Computed values

AgXe2F10P (space group I4/mcm), negative charge carriers (e⁻); r2SCAN+SOC; (PF/τ)_max (300 K, abs(S) ≥ 100 μV/K) 8.5 ×10¹⁰ W/(m K² s)
PbCa3H2 (space group Cmcm), p-type conduction; HSE06+SOC; (PF/τ)_max (300 K, abs(S) ≥ 100 μV/K) 3.5 ×10¹⁰ W/(m K² s); (PF/τ)_max (600 K, abs(S) ≥ 100 μV/K) 8.7 ×10¹⁰ W/(m K² s)
Y2Ag2TeSe3 (space group Cm), electrons; HSE06+SOC; (PF/τ)_max (300 K, abs(S) ≥ 100 μV/K) 3.9 ×10¹⁰ W/(m K² s); (PF/τ)_max (600 K, abs(S) ≥ 100 μV/K) 14 ×10¹⁰ W/(m K² s)
Al2BaGeS6 (space group P1), p-type conduction; r2SCAN+SOC; peak relaxation-time-normalized power factor at 300 K 14 ×10¹⁰ W/(m K² s); peak relaxation-time-normalized power factor at 600 K 21 ×10¹⁰ W/(m K² s); peak relaxation-time-normalized power factor at 900 K 23 ×10¹⁰ W/(m K² s)